Calculated properties

rev-vdW-DF2 predicts that ordered Cd1.5Zn1.5Ga (Amm2) (remark: doubtful: it includes the strain energy of another functional's geometry) has an energy of formation of 0.10 eV per atom. SevenNet-l3i5 (machine-learned potential) gives ordered Al0.75In0.25N (P-43m) a volume of 11.8 Å³ per atom. PBEsol gives TiSi2O6 (C2) (+1% uniaxial strain along [010]) a volume of 14.9 Å³ per atom. PBE predicts that BaCu2SnSe4 (Ama2) (-2% (001) biaxial strain) has a longest distance from Sn to its first shell of neighbours of 2.598 Å and a strain normal to the (001) plane of 1.288 %.